## 1T-TaS2
sX-LDA results
calculated electronic band gap: 0.00 eV